amorphous In-Zn mixed oxide with a molar In-to-Zn ratio of 1:1, O atom (bonded to 1 In and 3 Zn at 1.92 to 2.27 Å), defect-free, quenched sample 6
functional: r2SCAN with semicore states
remark: such values missed their lab check; a learned potential made the glass
oxygen-17 quadrupolar coupling C_Q: -3.01 MHz